{"formula": "SrNi₂Ge", "sg": "R-3m", "xc": "HSE06", "remark": "doubtful: it includes the strain energy of another functional's geometry", "ΔHf [eV atom⁻¹]": -0.4}
{"formula": "Cr₃Mo₃Ge₂", "sg": "R32", "case": "1 + 1 superlattice", "xc": "LDA", "remark": "doubtful: it includes the strain energy of another functional's geometry", "ΔHf [eV atom⁻¹]": -0.1}
{"formula": "Hf₄Au₂AlIn", "sg": "P4/nmm", "case": "2 + 2 superlattice", "xc": "r2SCAN", "ΔHf [eV atom⁻¹]": -0.4}
{"formula": "HfTiGe", "sg": "P4/mbm", "case": "1 + 1 superlattice", "xc": "r2SCAN", "ΔHf [eV atom⁻¹]": -0.6}
{"formula": "MoPt₂", "sg": "Immm", "xc": "RPA@r2SCAN", "ΔHf [eV atom⁻¹]": -0.4}
{"formula": "La₂Ni₄InPb", "sg": "Pmm2", "case": "1 + 1 superlattice", "xc": "PET-OMat-S (machine-learned potential)", "ΔHf [eV atom⁻¹]": -0.4}
{"formula": "MnCoPtGa", "sg": "F-43m", "xc": "PET-OMat-S (machine-learned potential)", "ΔHf [eV atom⁻¹]": -0.4}
{"formula": "Cd₂HgSe₂Te", "sg": "Imm2", "xc": "PET-MAD-S 1.6 (machine-learned potential)", "ΔHf [eV atom⁻¹]": -0.5}
{"formula": "CsBiTe₂", "sg": "R3m", "xc": "PBEsol+D3(BJ)", "remark": "doubtful: it includes the strain energy of another functional's geometry", "ΔHf [eV atom⁻¹]": -0.7}
{"formula": "Ba₂Ag₂BiSb", "sg": "P-6m2", "case": "1 + 1 superlattice", "xc": "PET-MAD-S 1.6 (machine-learned potential)", "ΔHf [eV atom⁻¹]": -0.9}
{"formula": "Rb₂K₂AgAuP₂", "sg": "Pm", "case": "2 + 2 superlattice", "xc": "PBEsol", "ΔHf [eV atom⁻¹]": -0.4}
{"formula": "BaSe₂Te", "sg": "P-42₁m", "xc": "r2SCAN", "ΔHf [eV atom⁻¹]": -1.3}